First-principles data

| Compound | Space group | System | Functional | Remark | Result | experiment |
|---|---|---|---|---|---|---|
| ordered Hg0.5Zn0.5Te | P3m1 | - | DFT-PBE | - | cell volume per atom 33.0 Å3/atom | - |
| PbSi3C2Ge2 | Pmm2 | - | PET-MAD-S 1.6 (machine-learned potential) | - | cell volume per atom 18.2 Å3/atom | - |
| Fe5Co3 | Cmm2 | at a pressure of 12 GPa | DFT-PBEsol | - | density of states within about 0.2 eV of the Fermi energy 1.165 states/eV per atom; spin polarisation in the vicinity of the Fermi level -25.26 %; highest spin magnetic moment among all atomic sites 2.415 μB | - |
| Al2FeLa3O9 | P4/mmm | - | DFT-PBEsol | - | lattice parameter along the a axis 3.785 angstrom; unit-cell edge length c 11.41 angstrom; density ρ 6.808 g/cm3; nearest-neighbor distance averaged over all atoms 2.046 angstrom; minimum distance from Al to its nearest neighbors 1.880 angstrom; maximum distance from Al to its first-shell neighbors 1.893 angstrom | - |
| ordered Na0.5Li2.5P | P3m1 | - | DFT (LDA) | doubtful | m_h* (harmonic average over directions) 0.613 m₀ | - |
| Al3P2As | P3m1 | - | DFT (LDA) | without LO-TO splitting | highest optical phonon frequency at Γ 439 cm-1 | - |
| ordered Mg0.5Zn0.5S0.25Te0.75 | Pm | biaxial ε_∥ = -0.8%, (001) plane | PET-OMAD-S (machine-learned potential) | - | energy difference ΔE with respect to the unstrained lattice 0.863 meV atom⁻¹; average in-plane stress (tensile positive) -0.637 GPa | - |
| MnFe2PtNi8 | P4mm | - | WC | - | net magnetization 1.21 μB/atom | - |
| BaVSe3 | P63/mmc | no spin | revTPSS | - | density of states within about 0.2 eV of the Fermi energy 0.955 states/eV per atom | - |
| Bi2PbSnO6 | R-3 | - | DFT-PBE | - | calculated VBM–CBM gap 1.67 eV | - |
| cubic strontium disilicide | - | biaxial ε_∥ = +0.75%, (001) plane | DFT-PBEsol | - | density ρ 3.460 g/cm3; nearest-neighbor distance averaged over all atoms 2.663 angstrom; minimum distance from Si to its nearest neighbors 2.383 angstrom; maximum distance from Si to its first-shell neighbors 2.386 angstrom; out-of-plane strain normal to (001) -0.858 % | unstrained SrSi2 (cubic, P4332): density 3.35 g/cm³ |
| Mg5ZnS6 | C2/m | - | DFT-r2SCAN | - | electron effective mass 0.42 m₀ | - |
| CaLiP | P-62m | - | AM05 | - | elastic stiffness constant C13 27.30 GPa; elastic stiffness constant C33 124.3 GPa; elastic stiffness constant C44 50.51 GPa; VRH Poisson's ratio 0.175; polycrystalline longitudinal elastic wave velocity v_l 6.908 km s⁻¹; v_t (polycrystal) 4.335 km s⁻¹ | - |
| GaInCuO4 | R3m | - | DFT-PBE | - | net magnetization 0.14 μB/atom | - |
| NbAs | P-6m2 | - | DFT-PBE | - | density of states within about 0.2 eV of the Fermi energy 0.217 states/eV per atom | - |
| Mg3ZnO4 | P4/mmm | - | DFT-PBEsol | - | cell volume per atom 9.5 Å3/atom | - |
| V2MnCuO6 | R3 | - | PBE+U | - | lattice parameter along the a axis 5.105 angstrom; unit-cell edge length c 14.55 angstrom | - |
| Ti3SiGe4 | P-43m | constrained to the Sn3SiGe4 lattice | DFT-PBEsol | - | nearest-neighbor distance averaged over all atoms 2.548 angstrom; ⟨d⟩ from the Ti site to its 4 NNs 2.611 angstrom | - |
| NiPtFeMn | Pmmm | [100]–[010] shear strain: +2.25% | SCAN | - | density of states within about 0.4 eV of the Fermi energy 0.612 states/eV per atom; highest spin magnetic moment among all atomic sites 3.655 μB | - |
| In2NP | R3m | - | MACE-MPA-0 (machine-learned potential) | - | cell volume per atom 20.6 Å3/atom | - |
| rhombohedral sodium metaniobate | R3c | biaxial ε_∥ = +2.4%, (0001) plane | PET-OMat-S (machine-learned potential) | - | energy difference ΔE with respect to the unstrained lattice 9.142 meV atom⁻¹; average in-plane stress (tensile positive) 4.505 GPa | - |
| Zr3C2 | R3m | - | DFT-PBE | - | lattice parameter along the a axis 3.348 angstrom; unit-cell edge length c 24.40 angstrom; density ρ 6.261 g/cm3; nearest-neighbor distance averaged over all atoms 2.279 angstrom | - |
| NbNF | Cmmm | - | MACE-MPA-0 (machine-learned potential) | - | B_0 126 GPa | - |
| Sb2Te3 (diantimony tritelluride) | - | two-dimensional structure, uniaxial ΔL/L_0 = +1% along the in-plane direction orthogonal to a shortest lattice vector | DFT (LDA) | doubtful | m_h* (harmonic average over directions) 1.313 m₀ | - |